DFT results

Within DFT-r2SCAN, the CuPt-ordered In₀.₅Ga₀.₅As(112̄0) surface (space group R3m, rhombohedral) (thickness t = 6.2 Å) is found to have a surface energy of 0.63 J/m2. Within PET-MAD-S 1.6 (machine-learned potential), BNb₂P (space group P6₃/mmc, hexagonal) is found to have an elastic stiffness constant C44 of 178.0 GPa, a Poisson's ratio (Voigt–Reuss–Hill average) of 0.219, an isotropic aggregate VP of 7.430 km/s, a polycrystalline transverse sound velocity of 4.455 km/s and a ΘD (elastic) of 606.4 K. Within DFT-PBE, the CoCu₂(001) surface (space group I4/mmm, tetragonal) (thickness t = 16.5 Å) is found to have a net magnetization of 0.55 μB per atom. Within MACE-MPA-0 (machine-learned potential), Sr3ZrHfSnO9 (space group Amm2) is found to have a highest zone-center phonon frequency of the computed cell of 780.0 cm⁻¹. Within SCAN, the (100) facet of RbGeCl₃ (rubidium germanium chloride) (space group P2₁/m, monoclinic) (thickness t = 10.9 Å) is found to have an ionization potential of 6.17 eV. Within PBE+D3(BJ), MgO₂Pb (space group P4mm, tetragonal) is found to have a formation energy of -1.69 eV per atom. The (100) facet of YNi₂B₂C (yttrium nickel borocarbide) (space group I4/mmm, tetragonal) (thickness t = 3.5 Å) was studied in rev-vdW-DF2 (remark: doubtful: it includes the strain energy of another functional's geometry), where its surface energy equals 2.41 J/m2. The (0001) surface of beta-MoSi2 (space group P6222) (4.4 Å film) was studied in PET-OMAD-S (machine-learned potential), where its surface energy equals 2.10 J/m2. Within DFT-PBEsol, ordered YSc₀.₅Ga₀.₅N₂ (space group Cm, monoclinic) is found to have a shortest nearest-neighbor distance of 2.061 Å. A sheet of CrMnP₂S₆ (space group C2, monoclinic) (1-layer) was studied in rev-vdW-DF2, where its electronic density of states near the Fermi level (within about 0.2 eV) equals 0.224 states/eV per atom, its spin polarisation near the Fermi level equals -94.72 % and its highest spin magnetic moment among all atomic sites equals 3.940 μ_B. the NbPt₂(110) surface (space group Immm, orthorhombic) (thickness t = 9.1 Å) was studied in DFT (LDA), where its work function Φ equals 5.12 eV. Within DFT-PBE, the Au₅Li₂(100) surface (space group C2/m, monoclinic) (thickness t = 14.0 Å) is found to have a work function Φ of 4.61 eV. the MgTi(110) surface (space group Pm3̄m, cubic) (thickness t = 7.1 Å) was studied in DFT-PBE, where its electronic density of states near the Fermi level (within about 0.2 eV) equals 1.707 states/eV per atom. Within DFT-HSE06, a sheet of S₄SnTi is found to have a calculated band gap of 0.83 eV. Within DFT-r2SCAN, ordered AlAs₀.₂Sb₀.₈ (space group Cm, monoclinic) is found to have a density of 4.118 g/cm3, an average nearest-neighbor distance of 2.594 Å, an a of 14.25 Å, a cell parameter along the b axis of 4.304 Å, a c-axis lattice parameter of 10.53 Å and a β angle of the conventional unit cell of 119.6 degrees. the Pd₄Se(001) surface (space group P4̄2₁c, tetragonal) (thickness t = 8.5 Å) was studied in DFT-r2SCAN, where its electronic density of states near the Fermi level (within about 0.2 eV) equals 0.659 states/eV per atom. Within DFT-PBEsol, the (010) surface of TiPdSi2 (space group Pmc21) (4.8 Å film) is found to have an ionization potential of 4.75 eV. Within DFT-PBE, N substituting for C in C₂TaTi (space group R3̄m, rhombohedral) (1 in every 14 substituted) is found to have an electronic density of states near the Fermi level (within about 0.4 eV) of 0.309 states/eV per atom. Within DFT (LDA), the ordered In₀.₅Al₀.₅P₀.₂₅As₀.₇₅(010) surface (space group Cm, monoclinic) (thickness t = 4.1 Å) is found to have a calculated lowest direct band-gap energy E_dir of 1.881 eV. CuGaInLiO₄ (space group P3m1, trigonal) was studied in DFT-PBE, where its average volume per atom equals 12.7 A^3/atom. CMoW (space group P2₁/c, monoclinic) was studied in DFT-PBEsol, where its shortest nearest-neighbor distance equals 2.087 Å. Within DFT-PBE, TlBiS2 (space group R-3m) is found to have an a of 4.156 Å and a c-axis lattice parameter of 22.32 Å. Experiment gives it a = 4.1, c = 21.9 Å (x-ray diffraction). ordered In₀.₇₅Al₀.₂₅As₀.₂₅P₀.₅Sb₀.₂₅ (space group Ima2, orthorhombic) was studied in DFT-r2SCAN, where its density equals 4.806 g/cm3, its average nearest-neighbor distance equals 2.512 Å, its a equals 8.526 Å, its cell parameter along the b axis equals 8.484 Å, its c-axis lattice parameter equals 12.04 Å and its average nearest-neighbor distance around P (CN = 4) equals 2.557 Å. Within optB86b-vdW, ordered W₀.₅Mo₀.₅N (space group R3, rhombohedral) (remark: doubtful: it includes the strain energy of another functional's geometry) is found to have a formation energy of -0.51 eV per atom. P substituting for Se in S₃SeTaW (space group P3m1, trigonal) (1 in every 4 substituted) was studied in PBE+D3(BJ), where its substitution energy equals 1.34 eV. Within DFT-PBE, the Ru₂TaTi(110) surface (space group P4/mmm, tetragonal) (thickness t = 8.8 Å) is found to have a work function Φ of 4.56 eV. Within LAK, zinc-blende aluminium phosphide (space group F4̄3m, cubic) is found to have an average volume per atom of 20.8 A^3/atom. Within DFT-r2SCAN, ordered ScCdIn₀.₅Ga₀.₅C₂ (space group I4̄2m, tetragonal) is found to have an average volume per atom of 16.3 A^3/atom. N₅NbTi₄ (space group R3̄m, rhombohedral) was studied in DFT-PBEsol, where its a equals 2.989 Å and its c-axis lattice parameter equals 36.98 Å. the HgSnTi₂(110) surface (space group Pmmm, orthorhombic) (thickness t = 9.7 Å) was studied in revPBE (remark: doubtful: it includes the strain energy of another functional's geometry), where its surface energy equals 0.84 J/m2. Within DFT-PBE, ordered In₀.₈Ga₀.₂P (space group Cm, monoclinic) is found to have an average volume per atom of 25.3 A^3/atom. the Al₆TaTi(010) surface (space group C2/m, monoclinic) (thickness t = 5.7 Å) was studied in DFT-PBE, where its work function Φ equals 4.09 eV.